C18H12CuN6S4 (P-1) by HSE06 -> theoretical smallest direct gap 2.05 eV